crystal & space group & system & method & remark & result \\
\hline
dehydrated amorphous SiO$_2$ surface exposing strained silicon atoms and bearing 1.4 free OH groups per square nanometer & - & intact adsorbed SiH(NMe2)3, areal coverage of 0.69 per square nanometer & r2SCAN on r2SCAN+rVV10 geometries & one small patch, and a learned potential made the glass; the surface is metastable, as it has a lower form; at best metastable, as a reacted form is lower & shift of the vacuum level by the adsorbate (relative to the adsorbate-free surface) -1.30 eV \\
rutile TiO2 & P42/mnm & Ga on Ti's site next to a vacancy of O, charge +2, spin 1/2, about C1 symmetry, nucleus: Ti with 6 O at 1.87 to 2.14 Å, 2.14 Å from the atom with the most spin & HSE & - & net p spin on the atom (in its PAW sphere) -0.003 electrons; net d spin on the atom (in its PAW sphere) -0.018 electrons \\
amorphous InGaZnO4 & - & O atom (bonded to 1 In and 2 Ga; 3.58 Å from the defect) at an O vacancy holding one H (charge -1; as H on metal; the missing O was bonded to 1 In and 2 Ga; nearest metals Ga at 1.7 Å, Ga at 1.8 Å, In at 2.4 Å, Zn at 2.8 Å and Zn at 3.2 Å) & r²SCAN & not checked against measurements; a learned potential made the glass; metals trap two of the electrons, and in HSE06 such forms are almost never as stable as charge +1; without the cell's charged background, about 0.2 eV higher per unit of positive charge; with the core hole its sign may differ & initial-state O 1s binding-energy shift (relative to its element's mean in the defect-free film) 0.37 eV; initial-state O 1s binding-energy shift (relative to the same atom without the defect) -0.06 eV \\
chlorine-terminated m-HfO$_2$($\bar{1}$11) with a Cl surface density of 9.2 nm⁻² & - & ligand transfer Cl* + HI → I* + HCl, which hands I to a top Hf atom (originally bonded to 4 O and 3 Cl), 1.31 nm² supercell & ωB97M-V//r2SCAN+rVV10 & not checked against measurements; a far lower form of the product probably exists; includes the strain of a crowded layer; the product has a lower form & reaction energy (from the separated reactants to the separated products) 1.79 eV; desorption energy of the gaseous product 0.67 eV \\
cubic indium(III) oxide & - & Os atom occupying an In lattice site (OsIn), charge +3, spin 1, on the In site with 6 O at a mean 2.19 Å, about C2 symmetry, nucleus: Os with 6 O at 1.85 to 2.08 Å, part of the defect and with the most spin & HSE & transition-metal guests' couplings missed their lab check; much of the isotropic part may be the PAW potential's error; the PAW potential made test molecules' isotropic parts too large; the orbital term is left out, and may be large; the isotropic part lacks core polarization; in a test radical the isotropic part was over 25% off the all-electron value & principal ¹⁸⁹Os hyperfine value (smallest in size) -240 MHz; principal ¹⁸⁹Os hyperfine value (middle in size) -302 MHz; principal ¹⁸⁹Os hyperfine value (largest in size) -339 MHz \\
dissociation of Al(Me-amd)Cl$_2$* to Al(Me-amd)Cl* and Cl* on Al/Ru-terminated RuAl(110) & - & Me-amd: N,N'-dimethylacetamidinate & rev-vdW-DF2 & this method missed its lab check & activation barrier from the adsorbed reactant 0.09 eV; energy of the transition state relative to the gas-phase reactant -2.09 eV \\
HZO (HfZrO$_4$) & Pc & W–Mg complex (WHf–MgHf), polar orthorhombic phase, Hf and Zr in alternate (001) planes, charge +1, spin 1/2, about C1 symmetry, nucleus: O with 2 Zr at 2.04 to 2.12 Å and 1 Hf at 2.16 Å, 2.8 Å from the atom with the most spin & r2SCAN on HSE06 geometries & - & quadrupole coupling eQVzz/h of ¹⁷O 2.01 MHz; net spin on the atom (in its Voronoi cell) 0.028 electrons \\
Ti-doped Zn$_2$SnO$_4$ (P$_{4122}$) with 3.12% of the Zn sites substituted (7.7×10²⁰ cm⁻³) & - & ordered neutral dopants, site CN = 6 (O neighbors), undoped-host lattice (r2SCAN), w/o SOC & r²SCAN & not checked against measurements & mean energy of the second-lowest majority-spin Ti d level in the conduction band (above the valence band edge) 3.80 eV; bottom of the second-lowest majority-spin Ti d level in the conduction band (above the valence band edge) 3.61 eV; top of the second-lowest majority-spin Ti d level in the conduction band (above the valence band edge) 3.90 eV; filling of the second-lowest majority-spin Ti d level in the conduction band 0.0 %; share on Ti of the second-lowest majority-spin Ti d level in the conduction band 77 % \\
initially bare GaAs(110), then modified (added Cl: 5.9 per nm²) & - & recoil ejection of GaCl from the surface, kick along the outward normal to the group GaCl as a whole, which has 2 Ga-As and 1 Ga-Cl bonds to the surface and whose Ga lies 1.95 Å below the highest atom, 1.35 nm² cell at 0 K, one trajectory after a recoil of 4.296 eV & r2SCAN molecular dynamics & - & gain in potential energy (at 21.09 fs) 0.69 eV; gain in potential energy (at 42.07 fs) 1.74 eV; gain in potential energy (at 66.58 fs) 2.59 eV; gain in potential energy (at 102.31 fs) 3.03 eV; gain in potential energy (at 151.43 fs) 3.26 eV; gain in potential energy (at 205.01 fs) 3.30 eV \\
Sc-segregated Mo(001)/TiN(001) coincidence interface & - & A = 0.79 nm² per solute, coincidence lattice of 8:9 surface meshes, azimuthal rotation 45°, TiN strained by -0.7% and -0.7% & r²SCAN & this method missed its lab check; an idealized interface, with no sites tried inside the TiN & Rice-Wang change in the work of separation per solute atom (negative if embrittling) (solute on the TiN fracture surface) 2.94 eV; change in the work of separation per area (solute on the TiN fracture surface) 0.59 J/m² \\
amorphous multicomponent oxide with In, Ga and Zn cations in a mole ratio of 3:1:1 & - & In atom (neighbours O at 2.05, 2.09, 2.15 and 2.18 Å; H at 1.81 Å; nearest metal Zn at 3.08 Å; 1.81 Å from the defect) at interstitial H (charge -1; as H on metal; nearest metals In at 1.8 Å, In at 1.9 Å, In at 3.1 Å, In at 3.3 Å and Ga at 3.4 Å) & r²SCAN & such values missed their lab check, which had only other elements; a learned potential made the glass; usually not the lowest form at this charge; the sign means little, as η is near 1 & quadrupole coupling C_Q of ¹¹⁵In 148 MHz; field-gradient asymmetry η 0.97 \\
amorphous In-Ga-Zn oxide (In:Ga:Zn = 10:1:1) & - & O atom (neighbours Ga at 1.99 Å (which has 5 O), In at 2.10 Å (5 O), In at 2.16 Å (5 O), In at 2.48 Å (6 O)), defect-free, quenched sample 6, 1 eV broadening, energy scale calibrated to ZnO's measured peak & r2SCAN with a full core hole & not checked against measurements; a learned potential made the glass & peak cross-section of the O K-edge absorption (1st of 2 peaks) 1.14 Mb; peak cross-section of the O K-edge absorption (2nd of 2 peaks) 0.94 Mb \\
alpha-aluminum oxide & R$\bar{3}$c & Ca atom occupying an Al lattice site (CaAl), charge 0, spin 1/2, about C1 symmetry, nucleus: Al with 6 O at 1.84 to 2.00 Å, 1.87 Å from the atom with the most spin & r2SCAN on HSE06 geometries & the isotropic part lacks core polarization & isotropic ²⁷Al hyperfine coupling a -11.9 MHz; axial ²⁷Al hyperfine coupling b (A∥ = a + 2b) 0.82 MHz \\
the gas-phase ion-pair formation e⁻ + BCl(NMe2) → BCl⁻ + NMe2⁺ (rearranged) + e⁻ & - & - & ωB97M-V//ωB97X-D3(BJ) & not checked against measurements & thermochemical threshold energy at 0 K 9.44 eV \\
rhombohedral LAO & - & Fe atom occupying an Al lattice site (FeAl), total magnetic moment 5 μB for q = 0 and 4 μB for q = -1 & r²SCAN & such values missed their lab check & emission width at 0 K (hole capture at charge -1) 0.50 eV \\
cubic scandium trialuminide (Al$_3$Sc) & Pm$\bar{3}$m & L12, (111)[$\bar{1}$$\bar{1}$2] shear, remaining stress components relaxed to zero & r²SCAN & not checked against measurements; in r2SCAN an instability sets in before the peak & engineering shear strain at the peak stress 31.5 % \\